Ti2C (P-3m1), neutral C vacancy, 27-atom cell / rMS-RPBEl / density of states within about 0.4 eV of the Fermi energy 0.876 states/eV per atom
TaMoN(110) (No. 129), 8.7 Å thick layer / HSE12s / theoretical bandgap energy 0.00 eV
Ag2AlAsS4 (P1), Pb substituting for As, 1 in 4 / TASK / theoretical largest eigenvalue gap in the neighborhood of the Fermi level 1.910 eV / theoretical electronic gap between occupied and empty levels 0.000 eV
Mo3SiGe5 (C2) / DFT-LDA / theoretical bandgap energy 0.00 eV
ordered CuAlSe1.5Te0.5 (No. 5), Ag_Cu center, 25% Ag doping / HSE06 hybrid DFT / theoretical largest eigenvalue gap in the neighborhood of the Fermi level 2.079 eV / theoretical electronic gap between occupied and empty levels 2.079 eV
NbW3Se5Te3 (No. 8), neutral V_Te center (site 3 of 3), 24-atom supercell, referenced to the pure elements / HSE06 hybrid DFT (remark: doubtful: it includes the strain energy of another functional's geometry) / ΔE_f 2.67 eV
ordered Hf0.75Ti0.25P (No. 156) / r2SCAN meta-GGA / volume 17.4 Å3/atom
hexagonal tungsten monocarbide (No. 187), Ru_W center, sublattice concentration 1/18 / HSE06 hybrid DFT / ΔE_sub 1.26 eV